Compound, System, Method, Remark, Result
*SiHCH3 → *SiCH3 + *H on C54-TiSi2(111) (Si-terminated), -, harmonic transition-state theory on r2SCAN+rVV10//rev-vdW-DF2, the same calculation in rev-vdW-DF2 missed its lab check on barriers, "log10 of the forward rate constant in s⁻¹ (200 °C) 8.2; log10 of the forward rate constant in s⁻¹ (300 °C) 9.0; log10 of the forward rate constant in s⁻¹ (400 °C) 9.6; log10 of the backward rate constant in s⁻¹ (300 °C, per site at unit coverages) 9.1"
"dangling bond on Si back-bonded to one Ge, one O and one Si near the interface between SiO2 and Si0.5Ge0.5(001) strained to the Si lattice", "0.7 Å into the Si0.5Ge0.5 from interface 2, total charge 0, reaction: Si• + H2 → Si-H + H", HSE, "one path at one site in one model; the released atom ends up bonded, not free; this method missed its lab check", forward barrier 0.45 eV; reverse barrier 0.60 eV; reaction energy (final less initial state) -0.15 eV
"amorphous multicomponent oxide with In, Ga and Zn cations in a mole ratio of 1:1:2", "O atom (bonded to 1 In and 3 Zn; 3.71 Å from the defect) at an O vacancy (charge +2; the missing O was bonded to 1 In, 1 Ga and 2 Zn; nearest metals Zn at 1.8 Å, In at 2.3 Å, Zn at 2.5 Å, Zn at 3.0 Å and Ga at 3.1 Å)", HSE06 on r2SCAN geometries, such values missed their lab check; a learned potential made the glass; includes a lasting rearrangement of the glass, quadrupole coupling C_Q of ¹⁷O -2.74 MHz
"amorphous multicomponent oxide with In, Ga and Zn cations in a mole ratio of 1:1:4", "Zn atom (bonded to 3 O; to 4 O without the defect; 2.54 Å from the defect) at an O vacancy holding one H (charge -1; as H on metal; the missing O was bonded to 1 Ga and 2 Zn; nearest metals Ga at 1.9 Å, Zn at 2.0 Å, Zn at 2.5 Å, Zn at 3.5 Å and Zn at 3.6 Å)", LAK on r2SCAN geometries, "such values missed their lab check; a learned potential made the glass; metals trap two of the electrons, and in HSE06 such forms are almost never as stable as charge +1; includes a lasting rearrangement of the glass", quadrupole coupling C_Q of ⁶⁷Zn 50.4 MHz